First-principles data

PbZrO2Se (P4mm), +2% biaxial strain parallel to (100), zero out-of-plane strain / PBE0@PBE / calculated Eg (direct) 3.826 eV
Mg3SeTe2 (Imm2) / PET-MAD-S 1.6 (machine-learned potential) / formation energy per atom -1.20 eV atom⁻¹